When the reaction N-H* + HfCp(NMe2)3 → N-Hf(C5H5)(NMe2)2* + HNMe2 (HfCp(NMe2)3 = (cyclopentadienyl)tris(dimethylamido)hafnium) at a full inhibitor layer of 1,2,4-triazole (bound by triazole + NH2* → C2H2N3* + NH3; 3.4 per nm²) on amorphous Si3N4 with 4.3 NH2 and 4.3 NH per nm² (1.16 nm² cell) is calculated with optB88-vdW//r²SCAN+rVV10 (remark: not checked against measurements; an unconfirmed saddle; its edge-sharing tetrahedra may be unusually reactive; one patch of a glass that a learned potential made; the slab has a lower form), the TS energy relative to separated reactants is -0.41 eV, the Ea from the adsorbed state is 0.65 eV and the inhibitor-induced shift in transition-state energy (inhibited minus uninhibited surface, each at its best site) is 0.20 eV.

When the reaction Hf(MeCp)2Me(OMe) → Hf(MeCp)2(OMe)* + Me* (Hf(MeCp)2Me(OMe) = methoxo(methyl)bis(methylcyclopentadienyl)hafnium) at a full inhibitor layer of butylphosphonic acid (bound by BuPO3H2 → PC4H10O3* + ½ H2; 5.7 per nm²) on bare Ru(0001) (1.57 nm² cell) is calculated with rev-vdW-DF2//r²SCAN+rVV10 (remark: not checked against measurements; a surface atom is drawn up, over an unknown barrier; the reference layer relaxed to a lower form; the top may be a constrained point on the way into the layer), the TS energy relative to separated reactants is 6.81 eV and the inhibitor-induced shift in transition-state energy (inhibited minus uninhibited surface, each at its best site) is 8.01 eV.

We ran r²SCAN+rVV10 on the reaction O-[C5H13O2Si]* + MoO2Cl2 → O-MoOCl2(O[C5H13O2Si])* at a full inhibitor layer of trimethoxy(propyl)silane (bound by Si(nPr)(OMe)3 + H* → SiC5H13O2* + CH4O; 2.8 per nm²) on a-SiO2 slab with 4.1 surface OH per nm² (slab cell with a surface area of 1.45 nm²) (remark: not checked against measurements; one patch of a glass that a learned potential made; the slab has a lower form) and found that its TS energy relative to separated reactants is 0.80 eV, its Ea from the adsorbed state is 1.23 eV and its adsorbed-product state energy with respect to the isolated reactants is -0.25 eV.